Simulation summary

| compound | space group | functional | remark | mixing enthalpy with respect to Cmcm CaBiO2I and Cmcm CaBiO2Br [meV per atom] |
|---|---|---|---|---|
| Ca4Bi4O8I3Br | Cm | r2SCAN50 | doubtful: it includes the strain energy of another functional's geometry | 2.915 |
| Ca2Bi2O4IBr | Pm | DFT (r2SCAN) | doubtful: it includes the strain energy of another functional's geometry | 3.565 |